According to rev-vdW-DF2//r²SCAN+rVV10, SiMe3(NEt2) adsorbed on bare Cu2O(111) (intact molecule, surface coverage 0.81 nm^-2) (remark: not checked against measurements; the surface is metastable, as it has a lower form) has an E$_{ad}$ (negative values indicate attraction to the surface) of -1.33 eV.
According to ωB97M-V//r²SCAN+rVV10, NH$_2$ on 1 ML H-capped Si(110) (one H atop each top Si) (intact molecule, surface coverage 0.80 nm^-2) (remark: not checked against measurements; at best metastable, as a reacted form is lower in r2SCAN+rVV10; a bond of the surface opens) has an E$_{ad}$ (negative values indicate attraction to the surface) of -1.41 eV.
According to RPA+rSE@PBEsol//r²SCAN+rVV10, pyridine adsorbed on hydroxylated monoclinic ZrO2(-111), with 4.5 bridging OH per nm² (coverage 0.75 per nm², intact) (remark: not checked against measurements) has an E$_{ad}$ (negative values indicate attraction to the surface) of -1.22 eV.
According to RPA+rSE@PBEsol//r²SCAN+rVV10, SiH4 adsorbed on α-cristobalite SiO2(101) with 4.9 Si-H per nm² (coverage 0.61 per nm², intact) (remark: not checked against measurements) has an E$_{ad}$ (negative values indicate attraction to the surface) of -0.17 eV.
At the optB88-vdW//rev-vdW-DF2 level, cyclic C(CH$_2$)CHCHCHCH adsorbed on the Rh(211) surface (remark: the same calculation in rev-vdW-DF2 missed its lab check) shows an adsorption energy, with more negative values meaning stronger binding of -3.58 eV and an E$_{form}$ using CH$_4$ gas and H$_2$ gas as references of 4.19 eV.
According to RPBE-D3//r²SCAN+rVV10, H2O adsorbed on GaN(0001), with H on three in four of the top Ga atoms (intact molecule, surface coverage 0.95 nm^-2) (remark: not checked against measurements; the slab has an unscreened polarization field) has an E$_{ad}$ (negative values indicate attraction to the surface) of -1.09 eV.
According to RPBE-D3//r²SCAN+rVV10, WCl$_5$ on the fluorinated (001) surface of monoclinic HfO$_2$ carrying 7.6 bridging F atoms per nm² (intact molecule, surface coverage 0.95 nm^-2) (remark: not checked against measurements; one of several forms of this termination; the surface is metastable, as it has a lower form) has an E$_{ad}$ (negative values indicate attraction to the surface) of -1.03 eV.
According to r²SCAN+rVV10//rev-vdW-DF2, CH$_3$CHCH$_2$ on δ-Ni$_2$Si(100), Ni-terminated, in the b < a < c axis setting (remark: the same calculation in rev-vdW-DF2 missed its lab check) has an adsorption energy, with more negative values meaning stronger binding of -1.55 eV and an E$_{form}$ using CH$_4$ gas and H$_2$ gas as references of 1.62 eV.
At the rev-vdW-DF2 level, SiH$_3$(NiPr$_2$) on unpassivated, bare W(110) (intact molecule, surface coverage 0.88 nm^-2) (remark: the same calculation in r2SCAN+rVV10 missed its lab check; partly dissociated, with a bond stretched by over 18%; at best metastable, as a reacted form is lower in r2SCAN+rVV10) shows an E$_{ad}$ (negative values indicate attraction to the surface) of -3.20 eV.
At the r²SCAN+rVV10//rev-vdW-DF2 level, SiI$_3$CH$_3$ bound to the Si-terminated (210) face of HfSi (unit cell with b < c < a) (remark: the same calculation in rev-vdW-DF2 missed its lab check; an adsorbate has partly split; some starts fell apart, so it may be short-lived) shows an adsorption energy, with more negative values meaning stronger binding of -2.37 eV and a formation energy relative to CH$_4$(g), SiH$_4$(g), HI(g) and H$_2$(g) of -4.41 eV.
At the r²SCAN+rVV10//rev-vdW-DF2 level, Ru(acac)3 adsorbed on Ru(0001) precovered with 0.6 acac per nm² (1.59 nm² cell, acac: acetylacetonate) (remark: the same calculation in rev-vdW-DF2 missed its lab check on clean surfaces) shows an adsorption energy, with more negative values meaning stronger binding of -3.70 eV and an adsorption energy penalty vs. the clean surface (positive = weaker binding) of 0.10 eV.
At the rev-vdW-DF2 level, Cu(acac)2 adsorbed on Al-terminated θ-CuAl2(001) precovered with 5.5 CH3 per nm² (1.83 nm² cell, acac: acetylacetonate) (remark: this method missed its lab check on clean surfaces; a bond is so stretched that an adsorbate may be little more than its pieces; the layer rearranges into a higher form than its reference, and a lower one may exist) shows an adsorption energy, with more negative values meaning stronger binding of -3.42 eV.
At the rev-vdW-DF2 level, CO adsorbed on Mo(321) already carrying 10.8 N adatoms per square nanometre (supercell area of 1.11 nm²) (remark: this method missed its lab check on clean surfaces; the surface itself rearranges; the layer rearranges into a lower form than its reference; the search may have missed a lower arrangement of the layer) shows an adsorption energy, with more negative values meaning stronger binding of -1.65 eV and an adsorption energy penalty vs. the clean surface (positive = weaker binding) of 0.58 eV.
According to rev-vdW-DF2//r²SCAN+rVV10, NH$_3$ on 4H-SiC(000$\bar{1}$) terminated by one H atom per surface C atom (intact molecule, surface coverage 1.02 nm^-2) (remark: not checked against measurements) has an E$_{ad}$ (negative values indicate attraction to the surface) of -0.13 eV.
At the rev-vdW-DF2 level, CH$_3$ on Si-terminated C54-TiSi$_2$(111) (remark: this method missed its lab check) shows an adsorption energy, with more negative values meaning stronger binding of -2.18 eV and an E$_{form}$ using CH$_4$ gas and H$_2$ gas as references of 0.28 eV.
According to RPBE-D3//r²SCAN+rVV10, EtCOOH adsorbed on a free monolayer of MoS2 (coverage 0.72 per nm², intact) (remark: not checked against measurements) has an E$_{ad}$ (negative values indicate attraction to the surface) of -0.39 eV.
According to optB88-vdW//rev-vdW-DF2, Al(CH$_3$)$_2$Cl adspecies on the Al termination of Al$_3$Ta(110) (remark: the same calculation in rev-vdW-DF2 missed its lab check) has an adsorption energy, with more negative values meaning stronger binding of -1.48 eV and a formation energy referenced to solid Al and gas-phase CH$_4$, HCl and H$_2$ of -1.55 eV.
According to vdW-DF2, SiCl2 adsorbed on bare Cu(111) (coverage 1.14 per nm², intact) (remark: the same calculation in r2SCAN+rVV10 missed its lab check; at best metastable, as a reacted form is lower in r2SCAN+rVV10) has an E$_{ad}$ (negative values indicate attraction to the surface) of -1.11 eV.
According to RPBE//rev-vdW-DF2, SiH$_3$N(CH$_3$)$_2$ adspecies on the Si termination of Mo$_5$Si$_3$(110) (remark: the same calculation in rev-vdW-DF2 missed its lab check; some starts fell apart, so it may be short-lived) has an adsorption energy, with more negative values meaning stronger binding of -0.54 eV and a formation energy relative to CH$_4$(g), NH$_3$(g), SiH$_4$(g) and H$_2$(g) of 1.59 eV.
According to RPBE, H2O adsorbed on TiN(111), with a full layer of O in the places of the next N (coverage 1.08 per nm², intact) (remark: not checked against measurements; an idealized termination) has an E$_{ad}$ (negative values indicate attraction to the surface) of 0.08 eV.
At the HSE06-D3//r²SCAN+rVV10 level, atomic Cl adsorbed on the clean NiO(100) surface (coverage of 0.73 × 10¹⁴ cm⁻²) (remark: not checked against measurements; no Hubbard U) shows an E$_{ad}$ (negative values indicate attraction to the surface) of -1.59 eV and a binding energy relative to ½ Cl$_2$ (negative = more stable than ½ Cl$_2$) of -0.28 eV.
According to r²SCAN+rVV10, TMA adsorbed on Ge(100)-(2×1) with one Cl on each dimer atom (intact molecule, surface coverage 0.78 nm^-2) (remark: not checked against measurements; counts from the monomer, though the vapour can be largely dimers; at best metastable, as a reacted form is lower in r2SCAN+rVV10) has an E$_{ad}$ (negative values indicate attraction to the surface) of -0.40 eV.
At the RPBE-D3//r²SCAN+rVV10 level, pyridine adsorbed on amorphous Al2O3 with 7.2 F per nm² (intact molecule, surface coverage 0.90 nm^-2) (remark: not checked against measurements; one small patch, and a learned potential made the glass; the surface is metastable, as it has a lower form) shows an E$_{ad}$ (negative values indicate attraction to the surface) of -1.91 eV.
At the vdW-DF2 level, HfCl$_4$ on unpassivated, bare Ti(0001) (intact molecule, surface coverage 0.84 nm^-2) (remark: the same calculation in r2SCAN+rVV10 missed its lab check; may include a change of the slab's magnetic state; at best metastable, as a reacted form is lower in r2SCAN+rVV10) shows an E$_{ad}$ (negative values indicate attraction to the surface) of -3.35 eV.
According to rev-vdW-DF2//r²SCAN+rVV10, HF adsorbed on GaAs(100)-(2×2), ending in As-S pairs (coverage 0.78 per nm², intact) (remark: not checked against measurements) has an E$_{ad}$ (negative values indicate attraction to the surface) of -0.35 eV.
According to ωB97M-V//r²SCAN+rVV10, H$_2$S adsorbate on hydroxylated hexagonal wurtzite ZnO(10$\bar{1}$0) with surface densities of 3.0 nm⁻² terminal OH, 3.0 nm⁻² bridging OH and 3.0 nm⁻² H$_2$O (intact molecule, surface coverage 0.75 nm^-2) (remark: not checked against measurements; at best metastable, as a reacted form is lower in r2SCAN+rVV10) has an E$_{ad}$ (negative values indicate attraction to the surface) of -0.34 eV.
At the r²SCAN+rVV10 level, BuOH adsorbed on Co(0001), with a full layer of H in fcc hollows (intact molecule, surface coverage 1.19 nm^-2) (remark: not checked against measurements) shows an E$_{ad}$ (negative values indicate attraction to the surface) of -0.51 eV.
At the RPBE//rev-vdW-DF2 level, SiI$_4$ bound to the Si-terminated (210) face of TiSi (unit cell with b < c < a) (remark: the same calculation in rev-vdW-DF2 missed its lab check; an adsorbate has partly split; some starts fell apart, so it may be short-lived) shows an adsorption energy, with more negative values meaning stronger binding of -0.80 eV and a reaction energy to form it from the gases HI, SiH$_4$ and H$_2$ of -3.12 eV.
At the RPBE-D3//r²SCAN+rVV10 level, pyridine adsorbed on Si0.5Ge0.5(100)-(2×1), with one H on each dimer atom (coverage 0.82 per nm², intact) (remark: not checked against measurements; one random arrangement of the alloy) shows an E$_{ad}$ (negative values indicate attraction to the surface) of -0.29 eV.
At the r²SCAN+rVV10//rev-vdW-DF2 level, Sc(N(CH3)2)3 adsorbed on Al/Sc-terminated Al3Sc(111) (remark: the same calculation in rev-vdW-DF2 missed its lab check) shows an adsorption energy, with more negative values meaning stronger binding of -2.94 eV and a formation energy referenced to solid Sc and gas-phase CH$_4$, NH$_3$ and H$_2$ of 2.57 eV.
According to rev-vdW-DF2//r²SCAN+rVV10, SiMe3(NEt2) adsorbed on bare monoclinic WO3(001) (intact molecule, surface coverage 0.92 nm^-2) (remark: not checked against measurements; the gap nearly closes, so it's sensitive to the cell and method; at best metastable, as a reacted form is lower in r2SCAN+rVV10) has an E$_{ad}$ (negative values indicate attraction to the surface) of -0.96 eV.
According to r²SCAN+rVV10//rev-vdW-DF2, Cl* on O-precovered, Ni/Si-terminated NiSi(111) (10.4 O/nm²) (supercell area of 1.16 nm²) (remark: the same calculation in rev-vdW-DF2 missed its lab check on clean surfaces; the surface itself rearranges; the layer rearranges into a lower form than its reference; an adsorbed state may be short-lived; the layer has a lower arrangement that the search missed; the search may have missed a lower arrangement of the layer; may include a further rebuilding of the surface) has an adsorption energy, with more negative values meaning stronger binding of -3.66 eV and an adsorption energy penalty vs. the clean surface (positive = weaker binding) of 0.32 eV.